4H-SiC, Mg incorporated on the Si sublattice paired with vanadium incorporated on the Si sublattice, 4H polytype, charge 0, spin 1/2, on the hexagonal site of Si and the quasi-cubic site of Si, about C1 symmetry, nucleus: V with 4 C at 1.82 to 1.94 Å, part of the defect, 4.98 Å from the atom with the most spin
functional: r²SCAN on HSE06 geometries
remark: not checked against measurements
quadrupole coupling eQVzz/h of ⁵¹V: 3.30 MHz